First-principles data

Within rev-vdW-DF2//r2SCAN+rVV10, the reaction [C2H2N3]* + HfCp(NMe2)3 → NMe2* + [C2H2N3]Hf(C5H5)(NMe2)2* (HfCp(NMe2)3 = (cyclopentadienyl)tris(dimethylamido)hafnium) at a full inhibitor layer of 1,2,4-triazole (bound by triazole + OH* → C2H2N3* + H2O; 4.2 per nm²) on amorphous HfO2 with 6.7 OH per nm² (1.19 nm² cell) (remark: not checked against measurements; one patch of a glass that a learned potential made) is found to have an E(adsorbed products) − E(separated reactants) of -0.33 eV.